Calculated properties

Ti2Ni2Ga (space group P4/mbm); DFT (r2SCAN); formation energy from the elements -0.51 eV atom⁻¹
Ag4TeF10 (space group I4/m, No. 87); DFT (r2SCAN); formation energy from the elements -1.53 eV atom⁻¹
Eu5Si3H (space group I422); DFT (r2SCAN); formation energy from the elements -0.62 eV atom⁻¹
Ti4CrFe3 (space group P4/mmm); DFT (r2SCAN); formation energy from the elements -0.14 eV atom⁻¹